Simulation summary

CaNbO2N (P2_1/c, No. 14); DFT (r2SCAN) (remark: has imaginary modes); most imaginary phonon frequency -335 cm^-1; ω_max 892 cm^-1
Na2Cr2US6 (C2/m, No. 12); DFT (r2SCAN) (remark: has imaginary modes); most imaginary phonon frequency -77 cm^-1
NiTiF6 (Fm-3m, No. 225); r²SCAN+U (remark: has imaginary modes); most imaginary phonon frequency -49 cm^-1; ω_max 735 cm^-1; maximum longitudinal phonon frequency at the Gamma point 728 cm^-1
Sr3OsO6 (P-1, No. 2); DFT (r2SCAN) (remark: has imaginary modes); most imaginary phonon frequency -45 cm^-1